According to r2SCAN+rVV10, a rocksalt-structured MgO/ZnO superlattice with (001) interfaces ((m, n) = (2, 2) cation layers, stress σ = 0, space group P4/nmm) (remark: not checked against measurements) has a mean bond length of Mg of 2.105 Å, a shortest bond of Mg of 2.089 Å, an effective coordination number of Mg of 6, a largest displacement of Mg from its ideal site of 0.00 Å, a mean bond length of Zn of 2.120 Å and a shortest bond of Zn of 2.113 Å.